HSE06+D3 gives GeH₄ [I-43m] (remark: doubtful: two programs disagree under rev-vdW-DF2) a volume of 15.7 Å³ per atom.

MACE-MPA-0 (machine-learned potential) predicts that AsBaCu [I4₁md] has a volume of 25.7 Å³ per atom.

GGA-PBEsol predicts that AgCo₂Ru₂ [I4mm] has a volume of 12.7 Å³ per atom.

DFT-LDA gives MgPd3Cu2 [P-3m1] (+4.5% biaxial strain in the (10-10) plane) a volume of 13.8 Å³ per atom.